First-principles data

## GaAlAsSb (R3m), -3% biaxial strain in the (0001) plane
N12-SX results
computed Eg: 0.38 eV

## hexagonal AuCl2K (P63/mmc, hexagonal)
HSE06 hybrid DFT results
computed Eg: 4.94 eV

## orthorhombic titanium monotelluride (Pnma, orthorhombic), in the unit cell of ZrTe
HSE06 hybrid DFT results
computed Eg: 0.00 eV

## tetragonal BiTi2 (I4/mmm, tetragonal)
HSE06 hybrid DFT results
computed Eg: 0.00 eV

## orthorhombic AgSiSr2 (Amm2, orthorhombic)
DFT (PBEsol) results
computed Eg: 0.00 eV

## rhombohedral Al4CuIr2 (R-3m, rhombohedral)
r2SCAN meta-GGA results
computed Eg: 0.00 eV

## rhombohedral CoH6Lu (R-3m, rhombohedral), biaxial ε∥ = +0.75%, (0001) plane
DD-RSH-CAM results
computed Eg: 3.06 eV

## trigonal CsIO6Pb (P312, trigonal), in the unit cell of CsGeO6I
DFT (PBEsol) results
computed Eg: 2.54 eV

## tetragonal MgZnZr (P4/nmm, tetragonal), (001) in-plane biaxial strain of +3.6%, no out-of-plane cell relaxation
HSE12s results
computed Eg: 0.00 eV

## orthorhombic AgGa2InLa (Imm2, orthorhombic)
PBEsol+D3 results
computed Eg: 0.00 eV

## cubic NPdZn3 (Pm-3m, cubic), in the unit cell of PdCu3N
HSE06 hybrid DFT results
computed Eg: 0.00 eV

## cubic AuCu4Er (F-43m, cubic)
rMS-RPBEl results
computed Eg: 0.00 eV